Crystal & Case & Theory & Remark & Result \\
\hline
Si(111), with one H on each top Si atom & etch step (*Si)3Si• + BCl3(g) → (*Si)3SiCl + BCl2(g) (the dangling bond taking Cl from BCl3), 1.15 nm² cell & r2SCAN+rVV10 & this method missed its lab check on barriers; a state is metallic, and so sensitive to the k-mesh; semilocal DFT tends to lower or remove radicals' barriers & Ea (from the adsorbed state) 1.08 eV; overall activation energy (maximum energy rise from any state to any later state, desorption included) 1.21 eV \\
clean W(110) surface & reaction C4H12NSi* + H2 → C4H13NSi + H* at a full inhibitor layer of bis(dimethylamino)dimethylsilane (bound by SiMe2(NMe2)2 → SiC4H12N* + C2H6N*; 1.3 per nm²), 1.48 nm² cell & r2SCAN+rVV10 & this method missed its lab check on layers' densities and losses; the products lie above the transition state; the saddle covers only an earlier part of the step; the saddle may be that of another motion & activation barrier relative to the adsorbed state 0.18 eV; ΔE‡ relative to the separated reactants 0.13 eV \\